DFT results

DFT-PBEsol predicts that neutral copper at an interstitial site (Cu_i) in wurtzite MgO (36 atoms/cell) has a maximum host-atom displacement of 0.962 Å.
DFT-r2SCAN predicts that platinum-site lead (PbPt) (next to 5 Ge, 4 Ni and 1 Si) in Pt2Ni2SiGe3 (space group Pm) (sublattice concentration 1/8) has a density of states N(E) averaged over approximately E_F ± 0.4 eV of 0.377 states/eV per atom.
EAM (force field) predicts that the (010) surface of Fe3Co (space group Cmmm) (5.9 Å film) has a surface energy of 1.61 J/m².
DFT-r2SCAN gives a neutral lanthanum self-interstitial (La_i) in A-type La2O3 (30-atom cell, O-rich growth conditions) a formation energy E_f of 14.42 eV.
MACE-MPA-0 (machine-learned potential) predicts that In3GaAl4O12 (space group R3) has a V/N of 10.3 Å3/atom.
DFT-PBE predicts that a neutral tantalum vacancy defect (VTa) in TaNb3C3 (space group R3m) (+1.5% biaxial strain in the (0001) plane of the ordered structure, 28-atom supercell) has a density of states N(E) averaged over approximately E_F ± 0.4 eV of 0.514 states/eV per atom.
HSE03 gives the (0 1 0) Al5P2As3 surface (space group Cm) (4.0 Å thick layer) a calculated E_g (direct) of 2.747 eV.
DFT-PBEsol gives ZrTa3C4 (space group Pm-3m) (remark: doubtful) a density of states N(E) averaged over approximately E_F ± 0.4 eV of 0.318 states/eV per atom.
WC predicts that a neutral N vacancy (next to 3 Hf and 3 Nb) in Hf3ZrNb4N8 (space group P-6m2) (32-atom cell, from the pure elements) (remark: doubtful: it includes the strain energy of another functional's geometry) has a formation energy E_f of 3.73 eV.
DFT-r2SCAN predicts that the (11-20) surface of TaNbC2 (space group P-6m2) (7.3 Å film) has a vacuum work function of 4.12 eV.
PBE+D3(BJ) predicts that Sb2Te3 (space group R-3m) has an a-axis length of 4.265 Å, a cell length c of 29.74 Å, a crystal density of 6.661 g cm⁻³, an avg. NN distance r_NN of 3.029 Å and an average interlayer spacing of 9.912 Å. Experiment gives it a = 4.25, c = 30.48 Å (hexagonal) and a density of 6.52 g/cm³ (rhombohedral, 298 K).
DFT-PBE gives wurtzite BP a calculated E_g of 1.08 eV. Measurements on BP (adamantine, F-43m) find a band gap of 2.0 eV (300 K).
DFT-PBE gives a neutral Zr vacancy in ZrW2 (space group Fd-3m) (24-atom cell) a density of states N(E) averaged over approximately E_F ± 0.4 eV of 0.769 states/eV per atom.
DFT (LDA) gives a neutral palladium antisite on the copper site (PdCu) in Pd3Cu (space group I4/mmm) (32 atoms/cell) (remark: doubtful) a density of states N(E) averaged over approximately E_F ± 0.4 eV of 1.102 states/eV per atom.
PBE+D3(BJ) gives a sheet of InS (space group C2/m) (5 layers) an avg. NN distance r_NN of 2.559 Å, a thickness d from the bottommost to the topmost atom of 19.37 Å and an average interlayer spacing of 4.102 Å.
GW (G0W0@PBE) predicts that Sc2AlGaO6 (space group R3) has a calculated E_g of 6.73 eV.
PET-OMat-S (machine-learned potential) gives HfVO4 (space group Pc) a bulk modulus B_0 of 203 GPa.
DFT-PBEsol predicts that Ti substituting for Mn in MnAuSb (space group F-43m) (1 in 8) (remark: not the ground state) has a substitution energy E_sub of -0.61 eV.
DFT-PBEsol gives the (0 1 0) Sc3Al2N5 surface (space group Immm) (6.6 Å thick layer) a surface energy of 1.21 J/m².
DFT-PBEsol predicts that aluminum-site tin (SnAl) in AlGa3O6 (space group R3) (sublattice concentration 1/4) has an a-axis length of 5.019 Å, a cell length c of 13.51 Å, an average of the 6 shortest interatomic distances from the doping site of 2.095 Å and a change in average atomic volume of 4.158 %.
DFT-PBEsol predicts that neutral hydrogen at an interstitial site (H_i) in In4As3Sb (space group Cm) (relative to the pure elements, supercell of 32 atoms) (remark: doubtful) has a formation energy E_f of 1.13 eV.
rev-vdW-DF2 gives a neutral zirconium antisite on the tantalum site (ZrTa) in ZrTaC2 (space group P4/mmm) (relative to the pure elements, supercell of 32 atoms) (remark: doubtful: it includes the strain energy of another functional's geometry) a formation energy E_f of -0.76 eV.
RPBE predicts that a neutral arsenic antisite on the selenium site (AsSe) (site 1 of 2) in a sheet of As2Se3 (30 atoms/cell) has a calculated largest gap near E_F of 1.085 eV and a calculated occupied-unoccupied gap of 0.355 eV.
PBEsol+D3(BJ) gives the (0001) surface of alpha-quartz SiO2 (space group P3221) (7.3 Å film) a calculated E_g of 3.77 eV. Experimentally, bulk SiO2 (quartz, P3121) has a band gap of 9.0 eV (approximate).